First-principles data

hexagonal Al1 Nb3 O6 [P6322, hexagonal] by DFT-r2SCAN => crystal density 6.08 g/cc, energy above the lowest-energy combination of other phases 44 meV/atom, energy of cohesion 6.70 eV/atom
tetragonal Ag1 Ba1 In1 P2 [I-4m2, tetragonal] by r2SCAN+rVV10 => crystal density 5.92 g/cc, energy above the lowest-energy combination of other phases 71 meV/atom, energy of cohesion 3.65 eV/atom